First-principles data

When the reaction SnCl4 → SnCl3* + Cl* on bare (100)-oriented Si surface reconstructed into a p(2×2) pattern of tilted dimers (1.18 nm² cell, gas at 10 Pa) is calculated with transition-state theory on optB88-vdW//r²SCAN+rVV10 (remark: r2SCAN+rVV10 missed its lab check on sticking probabilities; a lower, reacted state exists; an upper limit; no saddle was found), the log10 of the site-normalised net rate (s⁻¹) at 150 °C, parallel reactions not considered is 4.2, the log10 of the site-normalised net rate (s⁻¹) at 250 °C, parallel reactions not considered is 4.2, the log10 of the site-normalised net rate (s⁻¹) at 350 °C, parallel reactions not considered is 4.1 and the log10 of the site-normalised net rate (s⁻¹) at 450 °C, parallel reactions not considered is 4.1.
When the reaction N-H* + MoO2Cl2 → N-MoO2Cl* + HCl at a full inhibitor layer of benzoic acid (bound by PhCOOH + NH2* → C7H5O2* + NH3; 4.3 per nm²) on NH2/NH-terminated amorphous Si3N4 (4.3 NH2/nm², 4.3 NH/nm²) (1.16 nm² cell, gas at 10 Pa) is calculated with transition-state theory on HSE06-D3(BJ)//r²SCAN+rVV10 (remark: not checked against measurements; an unconfirmed saddle; its edge-sharing tetrahedra may be unusually reactive; one patch of a glass that a learned potential made; the slab has a lower form; with estimated vibrations), the log10 of the site-normalised net rate (s⁻¹) at 250 °C, parallel reactions not considered is -19.3, the log10 of the site-normalised net rate (s⁻¹) at 400 °C, parallel reactions not considered is -15.1 and the log10 of the site-normalised net rate (s⁻¹) at 550 °C, parallel reactions not considered is -12.3.